First-principles data

| Compound | Case | Functional | Remark | Result |
|---|---|---|---|---|
| F/a-Al2O3 at 7.2 F atoms nm⁻² | surface F atom (bonded to Al, and to Al of the adsorbate; 0.4 Å above the adsorbate-free surface's top heavy atom) beside intact adsorbed AlMe2Cl, coverage 0.90 per nm² | r2SCAN ΔSCF on r2SCAN+rVV10 geometries | its lab check passed, but had no case like this; one small patch, and a learned potential made the glass; the surface is metastable, as it has a lower form; a bond of the surface opens | BE(F 1s) relative to E_vac of the surface prior to adsorption (single-line experimental calibration) 693.48 eV |
| Ru(0001) surface with a 1/4 ML p(2×2) oxygen adlayer in hcp hollow sites | F atom (bonded to 2 Ru of the surface) of reacted SF6 (split into F3S (with no bond to the surface) and 3 × F (on Ru)), coverage 0.99 per nm² | r2SCAN ΔSCF on r2SCAN+rVV10 geometries | its lab check passed, but had no case like this; other products may be lower | F 1s BE (vs. EF, one-point calibration to experiment) 682.92 eV |
| SiO2 on the polar faces of 4H-SiC | added F atom (bonded to 1 Si at 1.57 Å; 3.3 Å into the amorphous SiO2 from the interface at the Si face (0001) of 4H-SiC) at an O dangling bond (backed by one Si) with F in place of the O (charge 0; 3.3 Å into the amorphous SiO2 from the interface at the Si face (0001) of 4H-SiC) in a stack | PBEsol ΔSCF on HSE06 geometries | atoms' shifts narrowly missed their lab check; one small model of the interface | XPS binding energy of F 1s with respect to the valence band edge of 4H-SiC, calibrated to a single experimental line 685.45 eV |
| α-cristobalite SiO2(101) slab with single (Q3) silanols at a coverage of 4.9 nm⁻² | F atom (bonded to Ga; accepting an H bond from O; one of 2 alike) of intact adsorbed GaF3, coverage 0.61 per nm² | r2SCAN ΔSCF on r2SCAN+rVV10 geometries | its lab check passed, but had no case like this | BE(F 1s) relative to E_vac of the surface prior to adsorption (single-line experimental calibration) 691.21 eV |
| Si(110), with one H on each top Si atom | F atom (bonded to Si of the surface; one of 2 alike) of reacted XeF2 (split into Xe (with no bond to the surface) and 2 × F (on Si)), coverage 0.80 per nm² | HSE06 ΔSCF on r2SCAN+rVV10 geometries | its lab check passed, but had no case like this; other products may be lower | BE(F 1s) relative to E_vac of the surface prior to adsorption (single-line experimental calibration) 689.96 eV |
| (0001) surface of β-Si3N4 with NH2 and NH coverages of 6.0 and 6.0 nm⁻² | F atom (bonded to Si; F-Si 1.59 Å; one of 2 alike) of intact adsorbed SiF4, coverage 0.67 per nm² | r2SCAN ΔSCF on r2SCAN+rVV10 geometries | its lab check passed, but had no case like this | BE(F 1s) relative to E_vac of the surface prior to adsorption (single-line experimental calibration) 690.47 eV |
| a-InGaZnO4 (6.9 OH/nm²) | F atom (no bond to the surface; accepting an H bond from O) of reacted NF3 (split into FNO (with O from the slab, with no bond to the surface), F (on Ga and Zn) and F (on Ga)), coverage 0.86 per nm² | HSE06 ΔSCF on r2SCAN+rVV10 geometries | its lab check passed, but had no case like this; one small patch, and a learned potential made the glass; the surface is metastable, as it has a lower form; other products may be lower; less sure, as electrons probably drifted into a level that the hole pulls down | BE(F 1s) relative to E_vac of the surface prior to adsorption (single-line experimental calibration) 689.10 eV |
| clean (-111) face of HfO2 in the monoclinic phase | F atom (bonded to Hf of the surface; F-surface Hf 1.96 Å) of reacted NF3 (split into NO (with O from the slab, with no bond to the surface) and 3 × F (on Hf)), coverage 0.76 per nm² | r2SCAN ΔSCF on r2SCAN+rVV10 geometries | its lab check passed, but had no case like this; other products may be lower | BE(F 1s) relative to E_vac of the surface prior to adsorption (single-line experimental calibration) 689.23 eV |
| distorted, bare (100) slab of cubic TaN | F atom (bonded to Ta of the surface; F-surface Ta 1.88 Å) of reacted NF3 (split into N (on Ta) and 3 × F (on Ta)), coverage 0.65 per nm² | RPBE ΔSCF on r2SCAN+rVV10 geometries | its lab check passed, but had no case like this; the thin slab distorts; the surface is metastable, as it has a lower form; the slab is probably too thin, so it may be 0.4 eV off; other products may be lower | F 1s BE (vs. EF, one-point calibration to experiment) 685.27 eV |
| clean NiSi(010) slab (Miller indices referred to the Pnma cell with b shortest) | F atom (in BF2; bonded to B; one of 2 alike) of reacted BF3 (split into BF2 (on Si) and F (on Si)), coverage 0.89 per nm² | RPBE ΔSCF on r2SCAN+rVV10 geometries | its lab check passed, but had no case like this; the thin slab distorts; the surface is metastable, as it has a lower form; other products may be lower | F 1s BE (vs. EF, one-point calibration to experiment) 686.31 eV |
| clean (100) surface of TiN | F atom (bonded to C; one of 4 alike) of intact adsorbed hexafluorobutadiene, coverage 0.86 per nm² | RPBE ΔSCF on r2SCAN+rVV10 geometries | its lab check passed, but had no case like this; partly dissociated, with a bond stretched by over 18%; at best metastable, as a reacted form is lower | F 1s BE (vs. EF, one-point calibration to experiment) 686.77 eV |
| bare (110)-oriented tungsten surface | F atom (bonded to Mo; one of 3 alike) of intact adsorbed MoF6, coverage 0.88 per nm² | RPBE ΔSCF on r2SCAN+rVV10 geometries | its lab check passed, but had no case like this; partly dissociated, with a bond stretched by over 18%; at best metastable, as a reacted form is lower | F 1s BE (vs. EF, one-point calibration to experiment) 683.38 eV |